Computed values

compound; space group; theory; result
D03 LaMg3; -; r2SCAN; "Hill-averaged shear modulus G_H 28.51 GPa; isotropic Young's modulus in the Voigt–Reuss–Hill (VRH) scheme 68.74 GPa; C11 63.71 GPa; C12 26.47 GPa; C44 37.94 GPa; Poisson's ratio from the Hill-averaged bulk and shear moduli 0.205"
MgCd6Se3Te4; R3m; SevenNet-l3i5+D3(BJ) (machine-learned potential); "Hill-averaged shear modulus G_H 11.46 GPa; isotropic Young's modulus in the Voigt–Reuss–Hill (VRH) scheme 31.47 GPa; C11 61.13 GPa; C12 34.58 GPa; C13 29.09 GPa; C33 63.71 GPa"
AgCa2O6I; R3; PBEsol; "Hill-averaged shear modulus G_H 25.92 GPa; isotropic Young's modulus in the Voigt–Reuss–Hill (VRH) scheme 67.42 GPa; C11 157.1 GPa; C12 94.85 GPa; C13 31.04 GPa"
AuSeCl; P-1; rVV10; "Hill-averaged shear modulus G_H 8.42 GPa; isotropic Young's modulus in the Voigt–Reuss–Hill (VRH) scheme 22.52 GPa; Poisson's ratio from the Hill-averaged bulk and shear moduli 0.337"
InNaGeO4; I-4; MACE-MPA-0 (machine-learned potential); "Hill-averaged shear modulus G_H 19.76 GPa; isotropic Young's modulus in the Voigt–Reuss–Hill (VRH) scheme 52.14 GPa; C11 79.77 GPa; C12 32.39 GPa; C13 39.34 GPa; C33 55.57 GPa"
ordered Ta0.25Nb0.75As; C2; PBEsol; "Hill-averaged shear modulus G_H 98.54 GPa; isotropic Young's modulus in the Voigt–Reuss–Hill (VRH) scheme 250.3 GPa; highest Gamma-point phonon wavenumber of the calculated cell 298.3 cm^-1; mixing energy relative to NbAs and TaAs in the I41md structure -1.506 meV/atom; Poisson's ratio from the Hill-averaged bulk and shear moduli 0.270; longitudinal acoustic velocity (polycrystalline average) 5.829 km/s"
Al2PAsO8; Cmmm; SevenNet-l3i5 (machine-learned potential); "Hill-averaged shear modulus G_H 141.1 GPa; isotropic Young's modulus in the Voigt–Reuss–Hill (VRH) scheme 347.9 GPa; Poisson's ratio from the Hill-averaged bulk and shear moduli 0.233; longitudinal acoustic velocity (polycrystalline average) 9.457 km/s; isotropic aggregate V_S 5.580 km/s; Debye temperature from elastic constants 891.9 K"
ordered RbSbS0.5Te0.5Se; P1; PET-OMAD-S (machine-learned potential); "Hill-averaged shear modulus G_H 5.97 GPa; isotropic Young's modulus in the Voigt–Reuss–Hill (VRH) scheme 15.56 GPa; highest Gamma-point phonon wavenumber of the calculated cell 315.3 cm^-1; Poisson's ratio from the Hill-averaged bulk and shear moduli 0.303; longitudinal acoustic velocity (polycrystalline average) 2.244 km/s; isotropic aggregate V_S 1.193 km/s"